Calculated properties

With B2GP-PLYP-D3(BJ)//ωB97X-D3(BJ), we obtain for the dissociative attachment process e + MoClBr → Br + MoCl⁻ in the gas phase (remark: not checked against measurements; a ground state's spin is unsure) a thermochemical threshold at 0 K of 2.32 eV.
With r2SCAN, we obtain for Ta migration by the interstitial mechanism in TiSi2 in Fddd (axes a < b < c) a QTAIM (Bader) net atomic charge of Ta at the saddle point of 0.41 e, a magnetic moment of Ta at the transition state of 0.0 μB, a transition-state relaxation volume of 27.9 Å3, a shortest Ta-Si interatomic distance at the saddle point of 2.61 angstrom and a shortest Ta-Ti interatomic distance at the saddle point of 2.63 angstrom.